Relaxed structures from a DFT study of these cases:
- an O vacancy with added 2 H near the interface of amorphous La2O3 on amorphous SiO2
- an O vacancy near the interface of amorphous La2O3 on amorphous SiO2

They can include metastable forms and reference structures, such as a clean host or a free molecule. Learned potentials proposed many of the starting structures, and made any amorphous part.

A periodic cell (H2La36O123Si35, charge +2), relaxed in r2SCAN:
196
Lattice="11 0 0 0 11 0 0 0 26.0342" pbc="T T T"
La 4.89 10.467 0.01
Si 1.385 3.858 0.053
O 4.633 5.762 0.111
O 5.76 8.109 0.276
O 0.928 8.153 0.339
La 1.327 0.837 0.46
O 7.407 10.835 0.557
La 8.707 2.943 0.735
O 9.965 0.425 0.82
O 2.746 3.308 0.823
La 10.373 6.333 0.816
O 0.12 3.333 0.923
O 3.023 10.449 1.105
La 2.814 7.036 1.368
O 6.09 3.227 1.517
O 8.765 4.99 2.148
La 7.243 8.997 2.376
O 5.403 10.574 2.445
O 0.913 6.092 2.559
La 6.427 5.29 2.7
O 9.524 8.489 2.682
O 8.597 2.028 2.839
O 1.303 0.935 2.99
O 4.075 5.71 2.962
La 10.035 0.023 3.294
La 2.688 3.806 3.278
La 6.364 1.538 3.432
O 2.697 8.312 3.386
La 3.158 10.623 3.457
O 6.437 7.472 3.965
O 4.08 2.248 4.142
La 9.593 3.924 4.173
La 0.214 7.614 4.167
O 7.883 10.303 4.432
O 6.951 4.002 4.504
O 0.968 3.683 4.847
La 4.022 7.144 4.927
O 0.297 9.87 5.007
O 10.046 1.678 5.081
O 9.992 5.821 5.624
O 3.569 4.959 5.696
La 1.205 1.525 5.752
O 6.274 1.338 5.872
La 7.471 8.488 5.917
O 2.966 10.752 6.025
La 5.323 3.488 6.144
O 1.81 7.387 6.083
La 8.461 0.966 6.496
La 1.395 5.15 6.709
O 5.332 8.237 6.709
La 1.329 9.412 7.094
La 4.786 10.718 7.529
O 8.719 3.077 7.603
O 1.523 2.836 7.707
O 10.636 0.24 7.838
La 8.803 5.656 7.759
O 8.92 7.996 7.787
O 7.292 10.294 7.826
O 6.272 5.045 8.02
O 4.962 2.099 8.309
H 6.825 9.69 8.535
O 10.903 5.265 8.605
O 2.994 9.721 8.718
La 4.974 6.894 8.881
O 2.9 5.563 9.015
La 10.589 2.726 9.146
La 7.017 2.999 9.272
La 9.404 9.82 9.275
La 3.165 3.112 9.376
O 5.877 9.031 9.509
O 8.873 1.371 10.085
O 8.491 4.632 10.127
La 1.078 6.069 10.406
O 0.241 8.807 10.565
O 1.07 3.766 10.738
O 2.426 1.344 10.83
La 2.467 10.057 10.901
O 5.969 6.587 11.185
H 3.264 7.574 11.162
O 8.52 9.829 11.485
O 6.505 2.439 11.58
O 4.123 3.821 11.576
La 6.348 8.889 11.692
La 8.004 5.357 12.157
La 8.501 1.165 12.287
O 4.701 10.548 12.319
Si 5.349 3.165 12.437
La 1.924 2.716 12.597
O 10.597 6.308 12.647
La 10.227 8.786 12.787
La 4.314 6.085 12.855
O 0.057 1.42 13.037
O 1.944 5.217 13.08
O 8.87 3.387 13.235
O 5.966 4.426 13.243
O 1.513 9.656 13.153
O 8.115 7.616 13.34
O 4.566 2.055 13.374
Si 4.694 0.438 13.653
Si 0.567 5.69 13.798
O 5.634 7.708 13.943
O 9.504 10.71 14.076
O 3.335 0.169 14.491
O 6.098 0.243 14.496
Si 10.627 0.79 14.488
O 10.848 4.458 14.593
Si 7.101 7.751 14.619
Si 2.051 10.174 14.578
Si 9.502 3.515 14.712
O 0.934 6.86 14.911
O 0.881 0.088 15.274
O 9.979 2.071 15.298
O 3.509 6.311 15.418
O 2.531 8.874 15.428
O 7.371 9.144 15.407
O 8.347 4.148 15.671
O 7.43 6.586 15.693
Si 2.226 7.335 15.774
Si 6.691 10.527 15.859
O 5.671 4.751 16.169
Si 7.266 5.139 16.373
O 7.777 0.448 16.629
Si 4.25 5.38 16.605
O 5.441 10.26 16.849
O 3.137 4.256 16.947
O 2.082 7.262 17.383
O 0.967 2.883 17.72
O 4.493 6.38 17.851
Si 8.27 1.152 18.003
O 7.62 5.163 17.962
O 9.882 1.327 18.09
O 7.559 2.597 18.161
Si 2.38 3.517 18.179
Si 3.347 7.4 18.413
Si 5.184 9.87 18.397
O 3.914 8.891 18.469
O 3.394 2.36 18.655
Si 10.752 2.531 18.745
O 9.76 3.809 18.925
Si 8.141 3.933 18.885
O 6.523 9.147 19.004
O 4.833 0.209 19.236
O 7.845 0.328 19.317
O 1.969 4.55 19.367
Si 3.764 1.274 19.789
O 2.911 6.929 19.869
Si 7.591 9.895 19.98
O 0.386 2.146 20.196
O 9.034 9.191 20.239
O 2.435 0.49 20.273
O 7.592 4.05 20.401
Si 2.521 5.515 20.539
O 4.407 2.117 21.024
Si 1.103 0.976 21.07
O 3.844 4.776 21.093
O 0.342 8.193 21.207
O 0.03 10.786 21.166
Si 10.254 9.386 21.314
O 6.799 10.092 21.375
O 1.499 5.915 21.742
Si 4.396 3.49 21.873
Si 7.443 3.802 21.981
Si 1.344 7.465 22.254
O 2.874 8.069 22.276
O 5.872 3.825 22.403
O 1.631 1.508 22.514
O 8.024 2.353 22.465
O 8.135 5.004 22.796
O 9.564 9.37 22.769
Si 6.321 10.036 22.883
O 3.497 3.292 23.216
O 4.771 9.646 23.157
Si 3.875 8.326 23.494
O 6.419 0.497 23.578
O 7.186 8.958 23.723
Si 2.453 2.134 23.762
O 0.825 7.746 23.763
Si 7.58 1.623 23.852
O 4.892 7.135 23.881
Si 8.77 8.665 23.954
O 9.034 7.091 24.082
Si 8.328 5.634 24.267
O 8.834 0.851 24.558
O 1.354 2.911 24.701
O 3.369 1.267 24.783
O 0.956 10.315 24.773
O 6.994 2.67 24.906
O 3.039 8.643 24.868
O 6.9 5.92 25.027
Si 1.329 8.795 24.955
O 9.242 4.809 25.267
Si 5.57 6.812 25.346
O 9.175 9.294 25.39
La 4.886 3.487 25.648
O 1.429 5.435 25.884
Si 8.848 10.827 25.864

A periodic cell (H2La36O123Si35, charge +3, net moment 1 μB), relaxed in r2SCAN:
196
Lattice="11 0 0 0 11 0 0 0 26.0342" pbc="T T T"
Si 1.449 3.843 0.074
O 4.693 5.772 0.155
O 5.801 8.121 0.269
O 0.945 8.111 0.365
La 1.369 0.804 0.473
O 7.439 10.901 0.61
La 8.754 2.948 0.67
O 10.007 0.44 0.809
La 10.461 6.238 0.779
O 2.784 3.265 0.864
O 0.148 3.426 0.952
O 3.032 10.393 1.116
La 2.871 7.053 1.373
O 6.107 3.243 1.5
O 8.784 5.029 2.112
La 7.26 8.984 2.357
O 5.409 10.563 2.393
O 1.002 5.995 2.6
La 6.463 5.288 2.706
O 8.671 2.073 2.777
O 9.538 8.546 2.758
O 1.366 0.924 3.036
O 4.104 5.69 2.98
La 6.45 1.524 3.245
La 10.054 0.01 3.289
La 2.678 3.86 3.292
O 2.709 8.302 3.405
La 3.21 10.601 3.474
O 6.424 7.495 3.959
La 9.672 3.945 4.098
O 4.172 2.209 4.225
La 0.241 7.612 4.16
O 7.864 10.454 4.347
O 7.012 3.935 4.51
O 1.009 3.651 4.838
La 4.046 7.162 4.943
O 10.027 1.699 5.054
O 0.263 9.842 5.054
O 5.854 1.234 5.606
O 10.063 5.798 5.616
O 3.582 4.95 5.673
La 1.161 1.468 5.772
La 7.473 8.619 5.939
O 2.909 10.716 6.036
La 5.343 3.57 6.149
O 1.823 7.387 6.107
La 8.326 1.122 6.369
La 1.388 5.135 6.705
O 5.315 8.251 6.745
La 1.291 9.368 7.136
La 4.769 10.709 7.484
O 8.616 3.129 7.604
O 7.33 10.413 7.556
O 1.539 2.819 7.694
La 8.794 5.688 7.734
O 10.516 0.396 7.775
O 8.883 8.024 7.758
O 6.201 5.096 8.006
O 5.038 2.133 8.241
O 10.877 5.236 8.578
O 3.007 9.673 8.717
H 6.567 9.394 8.791
La 4.905 6.845 8.877
O 2.886 5.522 8.991
La 10.565 2.685 9.076
La 9.237 9.947 9.183
La 6.997 3.057 9.331
La 3.17 3.066 9.357
O 5.94 9.098 9.487
O 8.825 1.427 10.089
O 8.42 4.755 10.131
La 1.048 5.992 10.408
O 0.178 8.965 10.492
O 1.053 3.725 10.696
O 2.432 1.336 10.804
La 2.389 10.049 10.886
H 3.168 7.542 11.141
O 5.89 6.66 11.187
O 8.431 9.862 11.449
O 6.479 2.438 11.607
O 4.102 3.822 11.56
La 6.336 8.896 11.81
La 7.985 5.39 12.191
La 8.474 1.186 12.301
O 4.683 10.546 12.321
Si 5.317 3.172 12.446
La 1.904 2.7 12.584
O 10.566 6.327 12.638
La 10.199 8.822 12.703
La 4.266 6.094 12.87
O 0.052 1.395 13.02
O 1.899 5.211 13.038
O 1.483 9.625 13.141
O 8.857 3.407 13.22
O 5.928 4.446 13.236
O 8.08 7.667 13.335
O 4.531 2.061 13.377
Si 4.661 0.441 13.656
Si 0.539 5.698 13.788
O 5.623 7.702 13.969
O 9.475 10.703 14.042
O 3.287 0.171 14.467
O 6.062 0.231 14.499
Si 10.606 0.77 14.472
O 10.825 4.463 14.582
Si 7.093 7.756 14.648
Si 2.021 10.151 14.567
Si 9.486 3.513 14.704
O 0.928 6.849 14.903
O 0.843 0.051 15.264
O 9.961 2.06 15.266
O 3.493 6.295 15.416
O 2.53 8.859 15.409
O 7.346 9.147 15.434
O 8.328 4.125 15.667
O 7.455 6.569 15.679
Si 2.214 7.325 15.775
Si 6.663 10.535 15.875
O 5.666 4.76 16.166
Si 7.262 5.13 16.376
O 7.757 0.462 16.623
Si 4.241 5.375 16.612
O 5.419 10.27 16.867
O 3.136 4.247 16.956
O 2.07 7.263 17.381
O 0.959 2.882 17.725
O 4.48 6.384 17.85
Si 8.261 1.151 18.003
O 7.618 5.159 17.96
O 9.872 1.333 18.079
O 7.545 2.593 18.173
Si 2.375 3.507 18.187
Si 3.333 7.399 18.419
Si 5.171 9.867 18.415
O 3.899 8.889 18.482
O 3.388 2.348 18.661
Si 10.744 2.529 18.749
O 9.749 3.804 18.94
Si 8.13 3.93 18.891
O 6.513 9.138 19.012
O 4.832 0.203 19.261
O 7.851 0.311 19.311
O 1.969 4.536 19.379
Si 3.762 1.271 19.802
O 2.894 6.923 19.872
Si 7.586 9.885 19.985
O 0.378 2.14 20.2
O 2.434 0.489 20.295
O 9.024 9.179 20.268
O 7.566 4.053 20.401
Si 2.512 5.508 20.546
O 4.406 2.122 21.034
Si 1.095 0.974 21.076
O 3.836 4.78 21.115
O 0.337 8.19 21.237
O 0.024 10.783 21.17
Si 10.25 9.386 21.332
O 6.788 10.097 21.378
O 1.488 5.903 21.751
Si 4.391 3.491 21.883
Si 7.432 3.809 21.98
Si 1.341 7.449 22.27
O 2.876 8.045 22.295
O 5.865 3.831 22.428
O 1.616 1.504 22.529
O 8.014 2.357 22.464
O 8.136 5.015 22.783
O 9.576 9.391 22.798
Si 6.322 10.022 22.885
O 3.498 3.278 23.234
O 4.775 9.626 23.182
Si 3.884 8.298 23.507
O 6.428 0.479 23.596
O 7.189 8.94 23.719
Si 7.577 1.62 23.846
Si 2.458 2.111 23.768
O 0.832 7.717 23.788
O 4.907 7.11 23.897
Si 8.774 8.673 23.969
O 9.057 7.101 24.096
Si 8.352 5.642 24.247
O 8.84 0.873 24.57
O 1.374 2.88 24.742
O 3.376 1.236 24.785
O 0.97 10.281 24.809
O 6.991 2.669 24.902
O 3.052 8.608 24.89
O 6.934 5.91 25.033
Si 1.342 8.76 24.976
O 9.285 4.8 25.221
Si 5.611 6.814 25.353
O 9.148 9.308 25.413
La 4.904 3.514 25.611
O 1.55 5.416 25.878
Si 8.864 10.851 25.877
La 4.891 10.456 26.018

A periodic cell (H2La36O123Si35, charge +3, net moment 1 μB), relaxed in r2SCAN:
196
Lattice="11 0 0 0 11 0 0 0 26.0342" pbc="T T T"
Si 1.345 3.799 0.215
O 1.285 5.417 0.213
O 5.609 8.074 0.248
O 0.923 8.181 0.252
La 1.315 0.728 0.446
O 7.373 10.807 0.522
O 9.934 0.384 0.84
La 8.733 2.973 0.766
La 10.178 6.616 0.791
O 2.751 3.287 0.907
O 0.127 3.101 1.012
O 3.03 10.258 1.052
La 2.882 7.26 1.301
O 6.013 3.343 1.614
O 8.835 4.998 2.169
La 7.214 9.059 2.414
O 5.393 10.665 2.38
O 0.937 6.064 2.469
O 9.498 8.269 2.51
La 6.537 5.385 2.793
O 8.592 2.045 2.901
O 4.168 5.919 2.886
O 1.278 0.692 2.965
La 10.032 0.047 3.301
La 2.879 4.012 3.263
La 6.355 1.609 3.437
O 2.599 8.332 3.4
La 3.234 10.597 3.397
O 6.439 7.56 4.016
La 9.736 3.934 4.144
La 0.214 7.596 4.2
O 3.864 2.219 4.268
O 7.866 10.343 4.301
O 6.928 4.047 4.545
O 1.093 3.836 4.746
O 10.29 1.692 5.039
La 4.063 7.251 4.951
O 10.866 9.587 5.149
La 1.517 1.677 5.568
O 3.663 5.059 5.624
O 10.043 5.827 5.599
O 6.298 1.4 5.804
O 2.963 10.66 5.943
La 7.561 8.531 6.001
O 1.816 7.432 6.103
La 5.348 3.517 6.212
La 8.537 0.994 6.392
La 1.473 5.197 6.737
O 5.385 8.196 6.79
La 1.334 9.482 7.13
La 4.891 10.698 7.483
O 1.668 2.83 7.609
O 8.781 3.022 7.623
O 7.43 10.328 7.598
La 8.826 5.575 7.786
O 10.651 0.235 7.931
O 8.792 7.875 7.927
O 6.233 4.961 8.051
O 5.023 2.026 8.314
O 10.944 5.204 8.579
O 3.057 9.767 8.698
H 6.609 9.323 8.835
La 4.989 6.784 8.888
O 2.938 5.516 8.966
La 10.694 2.553 9.059
La 7.086 2.904 9.307
La 9.284 9.825 9.253
La 3.224 3.046 9.382
O 5.933 9.101 9.512
O 8.909 1.373 10.119
O 8.426 4.663 10.129
La 1.073 5.984 10.41
O 0.224 8.834 10.553
O 1.092 3.708 10.696
O 2.405 1.318 10.803
La 2.426 10.029 10.878
H 3.229 7.521 11.133
O 5.944 6.638 11.201
O 8.471 9.823 11.501
O 6.514 2.403 11.6
O 4.134 3.802 11.567
La 6.36 8.879 11.833
La 8.012 5.353 12.173
La 8.53 1.161 12.327
O 4.682 10.521 12.32
Si 5.355 3.145 12.439
La 1.921 2.685 12.59
O 10.575 6.277 12.636
La 10.238 8.775 12.761
La 4.302 6.065 12.87
O 1.924 5.193 13.037
O 0.072 1.392 13.058
O 1.511 9.638 13.148
O 5.964 4.417 13.233
O 8.873 3.386 13.251
O 4.558 2.038 13.369
O 8.101 7.641 13.364
Si 4.68 0.421 13.652
Si 0.558 5.667 13.783
O 5.637 7.689 13.98
O 9.513 10.682 14.078
O 3.323 0.158 14.491
O 6.088 0.205 14.483
Si 10.636 0.757 14.508
O 10.861 4.435 14.595
Si 2.053 10.143 14.578
Si 9.512 3.498 14.73
Si 7.106 7.742 14.666
O 0.94 6.843 14.879
O 0.88 0.04 15.292
O 9.984 2.046 15.302
O 3.501 6.256 15.401
O 2.558 8.834 15.4
O 7.348 9.134 15.459
O 8.365 4.129 15.698
O 7.457 6.564 15.706
Si 2.231 7.3 15.755
Si 6.679 10.536 15.875
O 5.687 4.73 16.162
Si 7.278 5.12 16.391
O 7.774 0.484 16.596
Si 4.257 5.341 16.599
O 5.439 10.312 16.885
O 3.161 4.205 16.951
O 2.079 7.229 17.36
O 0.96 2.861 17.723
O 4.496 6.363 17.825
Si 8.253 1.173 17.984
O 7.617 5.173 17.98
O 9.864 1.33 18.098
O 7.55 2.62 18.163
Si 2.379 3.483 18.18
Si 3.349 7.38 18.385
O 3.9 8.875 18.429
Si 5.159 9.87 18.417
O 3.368 2.319 18.689
Si 10.742 2.53 18.752
O 9.76 3.816 18.928
Si 8.142 3.943 18.899
O 6.491 9.139 19.032
O 4.783 0.171 19.301
O 7.79 0.341 19.277
O 1.97 4.534 19.351
Si 3.731 1.254 19.845
O 2.925 6.91 19.844
Si 7.577 9.916 19.964
O 0.361 2.152 20.211
O 9.032 9.235 20.201
O 2.402 0.496 20.37
O 7.603 4.059 20.421
Si 2.52 5.502 20.514
Si 1.061 1.01 21.131
O 4.391 2.109 21.064
O 3.826 4.764 21.105
O 0.327 8.223 21.143
Si 10.23 9.403 21.298
O 10.987 10.82 21.254
O 6.835 10.143 21.383
O 1.481 5.924 21.697
Si 4.384 3.489 21.896
Si 7.431 3.816 21.996
Si 1.329 7.48 22.173
O 2.847 8.112 22.189
O 5.862 3.83 22.418
O 8.021 2.381 22.506
O 1.561 1.599 22.569
O 9.516 9.294 22.739
O 8.106 5.016 22.835
Si 6.299 10.1 22.865
O 4.74 9.712 23.086
O 3.502 3.312 23.257
Si 3.866 8.368 23.389
O 6.379 0.552 23.589
O 0.806 7.724 23.694
Si 2.412 2.205 23.807
O 4.92 7.201 23.756
O 7.137 9.037 23.759
Si 7.563 1.65 23.885
Si 8.71 8.676 23.953
O 8.918 7.102 24.17
Si 8.24 5.626 24.314
O 8.818 0.853 24.564
O 0.931 10.317 24.683
O 3.295 1.293 24.827
O 1.359 3.039 24.761
O 3.02 8.643 24.768
Si 1.317 8.799 24.851
O 6.992 2.678 24.973
O 6.783 5.87 25.054
O 9.175 4.858 25.343
Si 5.451 6.81 25.261
O 9.18 9.293 25.378
La 4.869 3.527 25.681
O 4.39 5.791 25.93
Si 8.825 10.82 25.858
La 4.898 10.473 25.97

A periodic cell (H2La36O123Si35, charge +4), relaxed in r2SCAN:
196
Lattice="11 0 0 0 11 0 0 0 26.0342" pbc="T T T"
Si 1.385 3.864 0.089
O 4.623 5.784 0.11
O 5.753 8.122 0.281
La 1.333 0.832 0.42
O 0.934 8.178 0.35
O 7.404 10.879 0.601
La 8.738 2.968 0.681
O 9.975 0.427 0.817
O 2.762 3.342 0.843
La 10.339 6.408 0.778
O 0.136 3.302 0.961
O 3.03 10.461 1.1
La 2.837 7.064 1.35
O 6.068 3.256 1.517
O 8.775 5.035 2.124
La 7.208 9.001 2.367
O 5.399 10.568 2.436
O 0.905 6.09 2.588
La 6.437 5.313 2.677
O 9.541 8.499 2.695
O 8.628 2.074 2.814
O 1.304 0.923 3.035
O 4.08 5.73 2.958
La 10.028 0.02 3.25
La 6.377 1.572 3.309
La 2.721 3.838 3.281
O 2.704 8.306 3.393
La 3.194 10.62 3.45
O 6.405 7.504 3.964
O 4.045 2.17 4.117
La 9.648 3.965 4.105
La 0.253 7.616 4.182
O 7.9 10.37 4.361
O 6.949 3.998 4.484
O 0.991 3.685 4.83
La 4.05 7.161 4.934
O 10.051 1.699 5.023
O 0.362 9.876 4.97
O 3.588 4.929 5.637
O 10.053 5.819 5.61
O 6.155 1.312 5.734
La 1.204 1.497 5.735
La 7.472 8.542 5.975
O 2.958 10.716 6.02
O 1.822 7.389 6.104
La 5.359 3.538 6.163
La 8.401 1.044 6.411
La 1.41 5.134 6.726
O 5.33 8.198 6.763
La 1.36 9.393 7.164
La 4.841 10.707 7.5
O 8.678 3.094 7.604
O 7.363 10.338 7.599
O 1.546 2.809 7.677
O 10.608 0.294 7.755
La 8.795 5.632 7.773
O 8.896 7.964 7.789
O 6.22 5.032 8.007
O 5.019 2.082 8.262
O 10.898 5.217 8.588
O 3.038 9.711 8.711
H 6.58 9.357 8.841
La 4.929 6.805 8.908
O 2.899 5.508 8.957
La 10.599 2.677 9.107
La 9.294 9.878 9.215
La 7.026 2.979 9.318
La 3.178 3.042 9.375
O 5.905 9.09 9.503
O 8.862 1.379 10.071
O 8.441 4.686 10.117
La 1.068 5.992 10.425
O 0.217 8.908 10.496
O 1.072 3.721 10.706
O 2.421 1.324 10.814
La 2.426 10.043 10.909
H 3.205 7.503 11.118
O 5.926 6.642 11.188
O 4.121 3.81 11.547
O 8.462 9.828 11.451
O 6.497 2.412 11.592
La 6.355 8.881 11.83
La 8 5.368 12.188
La 8.502 1.168 12.305
O 4.683 10.526 12.321
Si 5.335 3.154 12.429
La 1.918 2.693 12.611
O 10.581 6.305 12.625
La 10.22 8.796 12.737
La 4.29 6.074 12.896
O 0.061 1.398 13.028
O 1.915 5.203 13.039
O 1.495 9.629 13.14
O 8.862 3.391 13.22
O 5.951 4.425 13.22
O 8.1 7.644 13.344
O 4.542 2.048 13.358
Si 4.67 0.43 13.653
Si 0.55 5.686 13.786
O 5.643 7.69 13.968
O 9.49 10.697 14.037
O 3.293 0.175 14.464
O 6.072 0.222 14.49
Si 10.616 0.768 14.48
O 10.835 4.45 14.575
Si 2.032 10.151 14.571
Si 9.49 3.506 14.708
Si 7.112 7.748 14.658
O 0.93 6.852 14.887
O 0.852 0.047 15.268
O 9.963 2.053 15.27
O 3.493 6.29 15.41
O 2.539 8.854 15.401
O 7.359 9.151 15.422
O 8.332 4.129 15.662
O 7.468 6.573 15.696
Si 2.215 7.322 15.77
Si 6.672 10.534 15.874
O 5.669 4.768 16.155
Si 7.266 5.129 16.382
O 7.763 0.471 16.611
Si 4.244 5.375 16.614
O 5.429 10.268 16.866
O 3.142 4.244 16.954
O 2.066 7.26 17.373
O 0.953 2.893 17.716
O 4.478 6.389 17.846
Si 8.26 1.157 17.997
O 7.614 5.159 17.965
O 9.87 1.338 18.073
O 7.542 2.598 18.174
Si 2.372 3.509 18.184
Si 3.329 7.405 18.411
Si 5.166 9.871 18.415
O 3.89 8.897 18.466
O 3.374 2.344 18.663
Si 10.741 2.535 18.742
O 9.746 3.809 18.941
Si 8.129 3.932 18.895
O 6.499 9.139 19.026
O 4.824 0.206 19.261
O 7.843 0.313 19.298
O 1.97 4.542 19.375
Si 3.755 1.273 19.806
O 2.888 6.936 19.866
Si 7.579 9.894 19.983
O 0.376 2.142 20.19
O 2.433 0.491 20.315
O 9.014 9.188 20.27
O 7.569 4.06 20.409
Si 2.517 5.517 20.535
O 4.4 2.13 21.035
Si 1.086 0.983 21.077
O 3.849 4.798 21.1
O 0.325 8.194 21.229
O 0.018 10.79 21.187
Si 10.242 9.393 21.329
O 6.791 10.127 21.382
O 1.499 5.91 21.749
Si 4.391 3.506 21.871
Si 7.428 3.813 21.984
Si 1.337 7.458 22.252
O 2.864 8.076 22.281
O 5.862 3.832 22.436
O 1.593 1.537 22.53
O 8.012 2.364 22.474
O 8.127 5.012 22.807
O 9.569 9.383 22.799
Si 6.313 10.05 22.882
O 3.488 3.314 23.224
O 4.764 9.659 23.18
Si 3.876 8.326 23.486
O 6.408 0.502 23.611
O 7.173 8.968 23.729
Si 2.434 2.164 23.754
O 0.831 7.721 23.779
Si 7.569 1.634 23.855
O 4.9 7.141 23.878
Si 8.755 8.68 23.965
O 9.026 7.107 24.122
Si 8.322 5.645 24.268
O 8.824 0.872 24.579
O 1.353 2.945 24.725
O 3.341 1.284 24.784
O 0.954 10.305 24.763
O 6.995 2.683 24.921
O 3.043 8.638 24.875
Si 1.336 8.785 24.943
O 6.899 5.916 25.052
O 9.255 4.832 25.27
Si 5.571 6.826 25.343
O 9.14 9.302 25.418
La 4.883 3.521 25.591
Si 8.833 10.843 25.876
O 1.397 5.452 25.956
La 4.878 10.479 25.985

A periodic cell (H2La36O123Si35, charge +4), relaxed in r2SCAN:
196
Lattice="11 0 0 0 11 0 0 0 26.0342" pbc="T T T"
O 5.829 8.229 0.257
La 1.267 0.801 0.369
O 4.734 5.881 0.355
O 0.836 8.083 0.372
O 7.336 0.002 0.617
La 8.643 2.965 0.69
O 2.807 3.216 0.696
La 10.459 6.1 0.65
O 9.923 0.404 0.878
O 0.154 3.473 0.863
O 2.916 10.431 1.106
O 6.072 3.348 1.414
La 2.76 7.08 1.454
O 8.726 5.066 2.087
La 7.041 9.154 2.37
O 5.285 10.673 2.438
La 6.334 5.396 2.643
O 0.818 6.141 2.57
O 8.581 2.136 2.822
O 1.35 1.197 2.941
La 2.522 3.713 3.107
La 6.269 1.738 3.197
O 3.97 5.629 3.174
La 10.076 0.253 3.359
O 2.644 8.354 3.381
La 3.03 10.656 3.489
O 9.068 8.991 3.588
O 6.281 7.566 3.847
La 9.558 4.074 4.162
La 0.179 7.717 4.217
O 4.097 2.472 4.268
O 6.924 4 4.455
O 7.44 10.84 4.675
O 1.103 3.827 4.93
O 0.564 10.074 4.872
La 4.062 7.286 4.961
O 10.101 1.832 5.098
O 6.403 0.651 5.398
O 9.879 5.952 5.549
La 1.279 1.64 5.817
La 7.635 8.6 5.902
La 5.287 3.671 6.097
O 1.717 7.472 6.051
O 3.076 10.801 6.053
O 3.902 5.415 6.377
La 8.574 1.142 6.635
O 5.452 8.283 6.687
La 1.53 5.246 6.824
La 1.393 9.523 7.091
La 4.924 10.594 7.526
O 8.775 3.222 7.609
O 7.501 10.336 7.642
O 10.671 0.335 7.714
O 9.02 8.041 7.721
O 1.608 2.9 7.754
La 8.874 5.722 7.793
O 5.175 2.125 8.031
O 6.385 5.059 8.06
O 10.99 5.315 8.622
La 4.941 6.738 8.737
O 3.085 9.642 8.7
H 6.679 9.274 8.822
O 2.951 5.497 9.131
La 10.639 2.832 9.221
La 9.378 9.871 9.218
La 7.073 3.067 9.302
La 3.266 3.033 9.386
O 5.962 8.995 9.436
O 8.902 1.39 10.005
O 8.621 4.617 10.167
La 1.148 6.048 10.505
O 0.267 8.857 10.533
O 1.163 3.73 10.742
O 2.513 1.314 10.79
La 2.467 10.01 10.901
O 5.996 6.562 11.188
H 3.259 7.556 11.211
O 8.489 9.804 11.424
O 6.524 2.389 11.549
O 4.161 3.775 11.573
La 6.379 8.805 11.774
La 8.525 1.138 12.248
La 8.053 5.34 12.202
O 4.73 10.484 12.287
Si 5.388 3.115 12.434
La 1.99 2.664 12.621
O 10.616 6.284 12.647
La 10.244 8.773 12.747
La 4.342 6.033 12.874
O 0.104 1.388 13.002
O 1.945 5.171 13.08
O 1.524 9.595 13.129
O 8.886 3.338 13.217
O 6.008 4.376 13.232
O 8.127 7.619 13.329
O 4.606 1.997 13.354
Si 4.715 0.374 13.628
Si 0.573 5.656 13.813
O 5.667 7.671 13.946
O 9.515 10.691 14.005
O 3.329 0.134 14.431
Si 10.648 0.753 14.45
O 6.106 0.152 14.474
O 10.831 4.433 14.593
Si 7.133 7.71 14.638
Si 2.06 10.122 14.556
Si 9.504 3.464 14.707
O 0.944 6.828 14.909
O 0.883 0.031 15.241
O 10 2.021 15.267
O 3.517 6.28 15.416
O 2.551 8.837 15.413
O 7.4 9.091 15.434
O 8.328 4.064 15.658
O 7.473 6.508 15.653
Si 2.234 7.302 15.776
Si 6.68 10.465 15.864
O 5.661 4.724 16.151
Si 7.262 5.075 16.359
O 7.74 0.406 16.638
Si 4.241 5.341 16.611
O 5.412 10.179 16.821
O 3.122 4.217 16.932
O 2.074 7.227 17.379
O 0.932 2.862 17.688
O 7.607 5.111 17.944
O 4.471 6.328 17.869
Si 8.244 1.103 18.012
O 9.854 1.291 18.053
O 7.522 2.542 18.181
Si 2.348 3.482 18.158
Si 3.328 7.355 18.425
Si 5.162 9.82 18.379
O 3.894 8.845 18.483
O 3.352 2.317 18.639
Si 10.724 2.49 18.713
O 9.729 3.759 18.934
Si 8.113 3.886 18.879
O 6.507 9.107 18.987
O 4.821 0.177 19.194
O 7.859 0.271 19.335
O 1.94 4.511 19.352
Si 3.738 1.221 19.754
O 2.873 6.893 19.881
Si 7.549 9.846 19.992
O 2.418 0.419 20.244
O 0.367 2.079 20.153
O 8.964 9.121 20.332
O 7.543 4.028 20.389
Si 2.485 5.468 20.528
Si 1.073 0.903 21.015
O 4.381 2.061 21.001
O 3.808 4.727 21.088
O 10.997 10.72 21.154
O 0.288 8.131 21.269
Si 10.212 9.335 21.364
O 6.694 10.058 21.358
Si 4.366 3.433 21.838
O 1.475 5.852 21.752
Si 7.397 3.807 21.965
Si 1.307 7.39 22.282
O 2.832 8.015 22.328
O 5.828 3.787 22.413
O 1.592 1.447 22.463
O 8.003 2.378 22.489
O 8.039 5.065 22.753
O 9.572 9.353 22.854
Si 6.281 9.978 22.879
O 3.485 3.217 23.204
O 4.737 9.597 23.241
O 6.438 0.432 23.589
Si 3.817 8.284 23.552
Si 2.42 2.058 23.695
O 7.149 8.864 23.669
Si 7.544 1.614 23.846
O 0.794 7.631 23.81
O 4.804 7.081 23.996
Si 8.723 8.656 24.004
Si 8.263 5.631 24.238
O 9.009 7.082 24.209
O 8.814 0.914 24.615
O 1.323 2.854 24.639
O 3.281 1.14 24.715
O 0.837 10.223 24.79
O 6.902 2.642 24.895
O 2.968 8.623 24.922
O 6.843 5.892 25.04
Si 1.255 8.716 24.977
O 9.176 4.711 25.158
Si 5.586 6.881 25.426
La 4.904 3.675 25.488
O 9.009 9.328 25.459
O 1.606 5.398 25.816
Si 8.77 10.881 25.91
Si 1.461 3.819 25.986
La 4.755 10.544 25.969
